{"compound": "diamond cubic Si", "space_group": "No. 227", "system": "Ge_Si–Crᵢ", "method": "HSE06 hybrid DFT", "remark": "shallow levels aren't counted", "only stable charge [e]": 1}